{"compound": "ZnLa", "space_group": "Cmcm", "method": "r²SCAN", "magnetization [T]": 0.057, "Fermi-level spin polarization [%]": 3}
{"compound": "MnCuSrTe3", "space_group": "P21/m", "method": "r²SCAN+rVV10", "magnetization [T]": 0.29, "Fermi-level spin polarization [%]": 81}